First-principles data

HISS+SOC predicts that a (100) film of SrPdAuAs2 (about 9 Å thick (on the ordered crystal's own axes)) has a density of states within about 0.2 eV of the Fermi energy of 0.292 states/eV per atom. rVV10 predicts that Y2OBr2 (C2/m) has a density of states within about 0.2 eV of the Fermi energy of 0.610 states/eV per atom, a polycrystalline shear modulus in the Voigt-Reuss-Hill approximation of 16.51 GPa, a Young's modulus (Voigt–Reuss–Hill average) of 42.60 GPa and a Poisson's ratio ν_H in the Hill approximation of 0.290.